First-principles data

When Rb2Li2SeTe (space group P4mm) (on the lattice of K2Li2SeTe) is calculated with DD-r2SCANH, the computed E_g is 4.35 eV.